DFT results

Crystal & System & Theory & Remark & Result \\
\hline
orthorhombic Hf0.5Zr0.5O2 between W(001) electrodes & W atom (bonded to 1 N at 1.90 Å and 9 W at 2.66 to 3.40 Å; bonded to the added N; in the electrode's outer plane that the polarization points away from) at N on O's site (1.8 Å into the orthorhombic Hf0.5Zr0.5O2 from the electrode's outer plane that the polarization points away from) in a stack & LAK ΔSCF on r2SCAN geometries & atoms' shifts narrowly missed their lab check; one small model of the interface & W 4f7/2 XPS peak position in binding energy (E$_{F}$ = 0, calibrated to one measured peak) 31.03 eV; W 4f core-level shift relative to the mean binding energy inside the defect-free electrode 0.02 eV \\
O(2×1)/W(110) with threefold-hollow adsorption at θ_O = 0.5 & surface W atom (bonded to O and 10 W, and to O of the adsorbate; 1.2 Å below the adsorbate-free surface's top heavy atom; one of 2 alike) beside reacted HCOOH (split into CH2O (on W) and O (on W)), θ = 0.88 nm⁻² & r2SCAN ΔSCF on r2SCAN+rVV10 geometries & its lab check passed, but had no case like this; other products may be lower & BE(W 4f7/2) relative to the Fermi edge with single-line experimental calibration 31.71 eV; W 4f7/2 chemical shift referenced to the substrate's own W 4f7/2 line 0.32 eV; initial-state contribution to the W 4f7/2 core-level shift relative to the substrate peak 0.42 eV; final-state (screening) contribution to the W 4f7/2 binding energy shift from the substrate line -0.10 eV \\
bare monoclinic-phase HfO$_{2}$ (-111) substrate & W atom (bonded to 6 C) of intact adsorbed W(CO)6, θ = 0.76 nm⁻² & HSE06 ΔSCF on r2SCAN+rVV10 geometries & its lab check passed, but had no case like this; its calibration, in a metal, may not carry over; less sure for a transition metal in a compound & W 4f7/2 binding energy (referenced to the vacuum level of the adsorbate-free surface, calibrated to one measured line) 36.39 eV \\
monoclinic HfO$_{2}$(010) sandwiched between W(110) electrodes with 5.6 additional O atoms/nm² & W atom (bonded to 1 H at 1.87 Å and 10 W at 2.61 to 3.27 Å; bonded to the added H; in the electrode's outer plane) at H on O's site (1.8 Å into the monoclinic HfO2(010) from the electrode's outer plane) in a stack & PBEsol ΔSCF on r2SCAN geometries & atoms' shifts narrowly missed their lab check; one small model of the interface; includes a wider rearrangement of the stack & W 4f7/2 XPS peak position in binding energy (E$_{F}$ = 0, calibrated to one measured peak) 30.81 eV; W 4f core-level shift relative to the mean binding energy inside the defect-free electrode -0.33 eV; initial-state W 4f CLS vs. the mean electrode-interior line without the defect -0.16 eV; ΔE$_{B}$(W 4f), final-state component, with zero at the mean line inside the electrode of the defect-free stack -0.17 eV \\